| Formula | System | Theory | Remark | Reaction energy for Si doping from alpha-cristobalite, expelling monoclinic-phase ZrO2 [eV per Si] | Vacuum-level step change ΔΔE_vac (doped minus undoped, dopant side minus opposite side) [eV] |
|---|---|---|---|---|---|
| freestanding (001)-oriented antipolar Pbca ZrO2 thin film with a thickness of 6 cation layers | indexed on a 10.1 × 5.3 × 5.1 Å cell, clean surfaces, 1 Si substituting for Zr per 53 Å² cell, dopants in the subsurface cation layer | r2SCAN+rVV10 | not checked against measurements | 0.786 | 0.98 |